According to DFT-PBEsol, a neutral vacancy on the Sc sublattice (V$_{Sc}$) in YScInAl (space group No. 216) (relative to the pure elements, supercell of 32 atoms) has a defect formation enthalpy ΔH$_f$ of 1.68 eV.
At the r²SCAN+D3(BJ) level, a neutral Hf interstitial in Hf5S6Se2Te2 (space group Cm) (30-atom cell, from the pure elements) shows a defect formation enthalpy ΔH$_f$ of -0.68 eV.